{"compound": "a-InGaZnO (In:Ga:Zn = 5:1:3)", "system": "Zn atom (neighbours O at 1.93, 1.96, 2.02 and 2.07 Å; nearest metal Zn at 3.00 Å; 3.52 Å from the defect) at interstitial H (charge +1; as a hydroxyl; nearest metals Zn at 2.4 Å, Ga at 2.4 Å, In at 2.4 Å, In at 2.5 Å and Zn at 2.6 Å)", "method": "LAK on r2SCAN geometries", "remark": "such values missed their lab check; a learned potential made the glass; the sign means little, as η is near 1", "⁶⁷Zn quadrupole coupling constant (C_Q) [MHz]": -26.1, "electric-field-gradient (EFG) asymmetry η": 0.91}
{"compound": "wurtzite gallium mononitride", "system": "N-Fe pair (N_{i}–Fe_{Ga}), charge 0, Cs symmetry, local vibrational mode: the highest of 4, mainly a stretch of N-N", "method": "DFT-r2SCAN", "fractional contribution of the defect's nitrogen atom to the kinetic energy of the mode": 0.56, "mode kinetic energy fraction on N at 1.32 Å from the defect's N": 0.42, "vibration angle of the defect's N atom with respect to the c-axis [°]": 20}
{"compound": "excess sulfur atom in a-Ti35Si22N43", "system": "single cell, lowest-energy site, Ti neighbors at 2.42, 2.45, 2.49 and 2.59 Å", "method": "DFT-r2SCAN", "remark": "a most stable site has a host atom moved to another place, and a lower one may have been missed; a learned potential made the glass", "QTAIM charge on S [e]": -1.13, "rough estimate of the partial volume of sulfur [Å^3]": 22.4, "change in net moment of the cell on inserting sulfur [Bohr magnetons]": -0.43, "Δr_max over all host atoms (found for N) [Å]": 4.01}
{"compound": "amorphous Ga-Zn oxide (Ga:Zn = 2:1)", "system": "Ga atom (bonded to 4 O; 3.03 Å from the defect) at interstitial H (charge -1; as H on metal; nearest metals Ga at 1.6 Å, Ga at 2.7 Å, Zn at 2.8 Å, Zn at 3.0 Å and Ga at 3.0 Å)", "method": "DFT-r2SCAN", "remark": "not checked against measurements; a learned potential made the glass; usually not the lowest form at this charge; includes a lasting rearrangement of the glass; without the cell's charged background, about 0.2 eV higher per unit of positive charge; with the core hole its sign may differ", "initial-state gallium 1s core-electron binding energy minus its mean value in the film without defects [eV]": -0.04, "initial-state Ga 1s core-level shift (CLS) from the same atom's binding energy in the pristine structure [eV]": -0.03}
{"compound": "ferroelectric orthorhombic hafnium(IV) oxide", "system": "Ti-F pair (TiHf–FO), charge -1, spin 1, on the O site with 3 Hf at a mean 2.10 Å, about C1 symmetry, nucleus: Hf with 7 O at 2.06 to 2.23 Å, 3.32 Å from the atom with the most spin", "method": "DFT-HSE06", "remark": "hardly checked against measurements for such a metal; the electron may be partly the host's own; the isotropic part lacks core polarization", "smallest-magnitude principal value of the ¹⁷⁷Hf hyperfine tensor [MHz]": 3.19, "¹⁷⁷Hf HFC principal value Aii (second largest in magnitude) [MHz]": 3.46, "¹⁷⁷Hf principal hyperfine coupling constant (largest in magnitude) [MHz]": 3.71}
{"compound": "molybdenite (moly disulfide)", "space_group": "#194", "system": "C-for-S substitution (CS), overall spin moment 0 μB when the defect charge is 0, 1 μB when it is -1", "method": "DFT-HSE06", "offset ΔQ of the potential energy curve minima for charge states 0 and -1 [amu^½ Å]": 1.18, "ΔR_max between charge states 0 and -1 [Å]": 0.17}
{"compound": "Hf-doped wurtzite ZnO with Hf on 2.08% of cation sites and charge-compensating vacancies on 2.08% of cation sites", "system": "stress-free, single Zn46HfO48 special quasirandom structure, lowest-barrier path found without constraints for polarization reversal in 48 formula units", "method": "HSE06 on r2SCAN+rVV10 geometries", "theoretical bandgap (at the transition state) [eV]": 2.39}
{"compound": "near-interface V_O–H complex for SiO2 on Si0.75Ge0.25(001) pseudomorphically strained to Si", "system": "5.6 Å deep in a-SiO2, measured from interface 1", "method": "DFT-r2SCAN", "remark": "one site in one model; not checked against measurements", "H binding energy (positive if bound) relative to interstitial H 5.4 Å into amorphous SiO2, Fermi level at the VBM of Si0.75Ge0.25 [eV]": 1.41, "energy gained by binding H, relative to interstitial H 5.4 Å into a-SiO2, for EF at the centre of the Si0.75Ge0.25 gap [eV]": 1.35, "H binding energy (positive if bound) relative to interstitial H 5.4 Å into amorphous SiO2, Fermi level at the CBM of Si0.75Ge0.25 [eV]": 1.06}
{"compound": "a-HfO2 on a-InGaZn4O7", "system": "O atom (bonded to 3 Zn at 1.97 to 2.08 Å and 1 Hf at 2.12 Å; 2.9 Å from the defect's centre; 0.7 Å into the amorphous InGaZn4O7 from the interface) at an O vacancy (charge +2; 2.7 Å into the amorphous InGaZn4O7 from the interface) in a stack", "method": "r2SCAN ΔSCF on HSE06 geometries", "remark": "atoms' shifts narrowly missed their lab check; one small model of the interface; includes a wider rearrangement of the stack", "EB − ⟨EB⟩ for O 1s (average taken inside the amorphous InGaZn4O7 without the defect) [eV]": 0.25}
{"compound": "elementary step AlI3* → AlI2* + I* on the Al/Sc-terminated Al3Sc(111) surface precovered by 2.5 Me-amd nm⁻²", "system": "2.03 nm² cell, Me-amd: N,N'-dimethylacetamidinate", "method": "r2SCAN+rVV10//rev-vdW-DF2", "remark": "the same calculation in rev-vdW-DF2 missed its lab check on clean surfaces' barriers; the clean surface's cell may differ in width", "transition-state destabilisation relative to the clean surface, both energies referenced to the gas (positive = less stable) [eV]": 0.35}
{"compound": "gaseous CF3SF5", "system": "name: trifluoromethylsulfur pentafluoride", "method": "binary-encounter-Bethe (BEB) theory on G0W0 levels//ωB97X-D3(BJ)", "remark": "this method missed its lab check", "total electron ionization (EI) cross-section maximum [Å²]": 12.9}
{"compound": "gas-phase ion-pair formation e⁻ + SiMe3(hfac) → SiMe2(hfac)⁺ + CH3⁻ + e⁻", "system": "hfac: hexafluoroacetylacetonato", "method": "ωB97M-V//ωB97X-D3(BJ)", "remark": "not checked against measurements", "thermodynamic threshold (T = 0 K) [eV]": 8.54}
{"compound": "rhombohedral LaAlO3", "space_group": "R-3c", "system": "N on O's site next to a vacancy of La, in its lowest form at each charge", "method": "DFT-HSE06", "remark": "rough, as the host's stress is far from linear; the supercell may bias an open shell's anisotropy; not checked against measurements", "ΔE_form at ε_vol = -1.5% (hydrostatic), q = -3, EF at VBM [meV]": 50, "ΔE_form at ε_vol = +1.5% (hydrostatic), q = -3, EF at VBM [meV]": -55, "strain-induced shift in formation energy under +2% in-plane biaxial strain on (001), q = -3, EF = E_VBM [meV]": -320, "ΔE_form (-1% strain, uniaxial stress ∥ [100], q = -3, EF at VBM, most stable orientation) [meV]": -236, "ΔE_form (+1% strain, uniaxial stress ∥ [100], q = -3, EF at VBM, most stable orientation) [meV]": -107}
{"compound": "wurtzite aluminium nitride", "system": "vacancy-Zn pair (VN–ZnAl), overall spin moment 0 μB when the defect charge is +2, 1 μB when it is +1", "method": "DFT-r2SCAN", "offset ΔQ of the potential energy curve minima for charge states +2 and +1 [amu^½ Å]": 2.98, "ΔR_max between charge states +2 and +1 [Å]": 0.35}
{"compound": "pristine NiSi(010) in the Pnma setting with b as the smallest lattice parameter", "system": "C atom (bonded to 3 H and Si; one of 6 alike) of intact adsorbed SiMe3(NHSiMe3), adsorbate coverage of 0.44 per nm²", "method": "PBEsol ΔSCF on r2SCAN+rVV10 geometries", "remark": "not checked against measurements; the thin slab distorts; the surface is metastable, as it has a lower form; at best metastable, as a reacted form is lower", "core-level C 1s binding-energy shift (relative to C bonded to 3 H and Si in gaseous SiMe3(NHSiMe3), after adding the adsorbate-free surface's work function) [eV]": -0.82}
{"compound": "amorphous In-Zn-O with In:Zn = 1:2", "system": "O atom (neighbours Zn at 2.02 Å (which has 4 O), Zn at 2.06 Å (4 O), Zn at 2.09 Å (4 O), In at 2.12 Å (5 O); 2.34 Å from the defect) at an O vacancy (charge +2; the missing O was bonded to 3 In and 2 Zn; nearest metals Zn at 2.2 Å, In at 2.4 Å, In at 2.4 Å, Zn at 2.4 Å and In at 2.6 Å), broadening of 1 eV, energy axis shifted so the ZnO peak matches experiment", "method": "LAK with a full core hole on r2SCAN geometries", "remark": "not checked against measurements; a learned potential made the glass", "X-ray absorption cross-section σ at O K-edge peak 1 of 2 [Mb]": 1.27, "oxygen K-edge photoabsorption cross section at peak 2 of 2 [Mb]": 0.54}